First-principles data

According to DFT-PBE, Ruddlesden–Popper Sr₄V₃O₁₀ (biaxial ε_∥ = +0.5%, (001) plane) has a lattice parameter along the a axis of 3.870 angstrom, a c-axis lattice parameter of 28.09 angstrom, a calculated density of 5.237 g cm⁻³, a ⟨d_NN⟩ of 2.101 angstrom, a shortest O–neighbor distance in the first coordination shell of 1.935 angstrom and a first-shell O bond distance (max.) of 1.970 angstrom.
According to MACE-MPA-0 (machine-learned potential), MnFe₄Ni₅ (P2/m) has a Voigt–Reuss–Hill shear modulus of 86.43 GPa and a Hill Young's modulus E_H of 221.3 GPa.
According to DFT-PBEsol, Pb₂ZrNbO₆ (Fm3̄m) (biaxial ε_∥ = +1.6%, (001) plane) has a calculated density of 8.238 g cm⁻³, a ⟨d_NN⟩ of 2.195 angstrom, a shortest Zr–neighbor distance in the first coordination shell of 2.069 angstrom, a first-shell Zr bond distance (max.) of 2.125 angstrom and an out-of-plane strain normal to (001) of -0.951 %.
At the DFT-PBE level, Ba2SbI (P4/mmm) (on the lattice of Pb2SbI) shows a ⟨d_NN⟩ of 3.255 angstrom and a ⟨d_NN⟩ (Ba site, 6-fold coordination) of 3.309 angstrom.